Simulation summary

1. F₂/TiN(100) adsorption system with a bare substrate, coverage 0.86 per nm², reacted: split into 2 × F (on Ti), 1 F-F bond opened: r2SCAN+rVV10 shortest F-Ti bond length between adsorbate and surface 1.80 Å